formula & symmetry & system & method & WF [eV] \\
\hline
Nb2Co3Sn & P6_3/mmc, no. 194 & (10-10) slab, slab thickness = 8.6 Å & r2SCAN+rVV10 & 4.32 \\